First-principles data

cubic ZrRu(110)/cubic RuSi(110)
functional: r2SCAN+rVV10
remark: this method failed a lab check: work of separation
interfacial work of separation: 4.51 J m-2